Computed values

Within PBE0-D3(BJ)//ωB97X-D3(BJ), the gas-phase dissociative electron attachment e⁻ + Se(NH2)(OiPr) → Se(OiPr) + NH2⁻ (remark: not checked against measurements) is found to have a 0 K thermochemical limit for the reaction of 1.98 eV. Within r²SCAN-D4//ωB97X-D3(BJ), the gas-phase dissociative ionization e⁻ + Si(iBu)Cl2 → SiCl2⁺ + iBu + 2 e⁻ (remark: not checked against measurements) is found to have a 0 K thermochemical limit for the reaction of 11.35 eV. Within r²SCAN-D4//ωB97X-D3(BJ), the dissociative (e,2e) ionization of gas-phase W(OH)4 to OH⁺ and neutral W(OH)3 (remark: not checked against measurements; a ground state's spin is unsure) is found to have a 0 K thermochemical limit for the reaction of 17.43 eV. the gas-phase ion-pair formation e⁻ + AlMeI → AlI⁺ + CH3⁻ + e⁻ was studied in PBE0-D3(BJ)//ωB97X-D3(BJ) (remark: not checked against measurements), where its 0 K thermochemical limit for the reaction equals 10.33 eV. the gas-phase dissociative ionization e⁻ + SiH(OMe)2 → SiH(OMe)⁺ + OCH3 + 2 e⁻ was studied in PBE0-D3(BJ)//ωB97X-D3(BJ) (remark: not checked against measurements), where its 0 K thermochemical limit for the reaction equals 11.59 eV. Within CCSD(T)//ωB97X-D3(BJ), the gas-phase dissociative ionization e⁻ + SiCl(NMe2) → Si(NMe2)⁺ + Cl + 2 e⁻ (remark: not checked against measurements) is found to have a 0 K thermochemical limit for the reaction of 10.87 eV. the gas-phase ion-pair formation e⁻ + MnCpF → MnF⁺ + Cp⁻ + e⁻ was studied in PBE0-D3(BJ)//ωB97X-D3(BJ) (remark: not checked against measurements), where its 0 K thermochemical limit for the reaction equals 9.50 eV. the gas-phase dissociative electron attachment e⁻ + RuCpH(CO)2 → RuCpH(CO)⁻ + CO was studied in B2GP-PLYP-D3(BJ)//ωB97X-D3(BJ) (remark: not checked against measurements), where its 0 K thermochemical limit for the reaction equals 1.13 eV. the gas-phase ion-pair formation e⁻ + Te(iPr) → Te⁻ + iPr⁺ + e⁻ was studied in PBE0-D3(BJ)//ωB97X-D3(BJ) (remark: not checked against measurements; a structure keeps a stray imaginary mode), where its 0 K thermochemical limit for the reaction equals 7.52 eV. the gas-phase dissociative ionization e⁻ + Cu(NEt2) → Cu + NEt2⁺ (rearranged) + 2 e⁻ was studied in r²SCAN-D4//ωB97X-D3(BJ) (remark: not checked against measurements), where its 0 K thermochemical limit for the reaction equals 7.26 eV. Within CCSD(T)//ωB97X-D3(BJ), the gas-phase dissociative ionization e⁻ + (SiH2O)3 → H5O3Si3 (SMILES O1[SiH]O[SiH2]O[SiH2]1) + H⁺ + 2 e⁻ (parent molecule: cyclotrisiloxane) (remark: not checked against measurements) is found to have a 0 K thermochemical limit for the reaction of 17.65 eV. the gas-phase ion-pair formation e⁻ + Ni(OMe)2 → Ni(OMe)⁻ + OCH3⁺ (rearranged) + e⁻ was studied in CCSD(T)//ωB97X-D3(BJ) (remark: not checked against measurements; a ground state's spin is unsure; an electronic state is unsure), where its 0 K thermochemical limit for the reaction equals 9.92 eV.